Calculated properties

Crystal	Case	Functional	Remark	Nuclear quadrupole coupling constant C_Q of ¹⁷O [MHz]	Asymmetry parameter of the nuclear quadrupole interaction
InGaZnO4 in a low-density amorphous state at 4.75 g/cm³	O atom (bonded to 1 In, 1 Ga and 1 Zn; 3.30 Å from the defect) at interstitial H (charge -1; as H on metal; nearest metals In at 1.8 Å, Ga at 2.7 Å, Zn at 2.8 Å, Ga at 3.1 Å and In at 3.3 Å)	DFT (r2SCAN)	such values missed their lab check; a learned potential made the glass; usually not the lowest form at this charge	5.31	0.29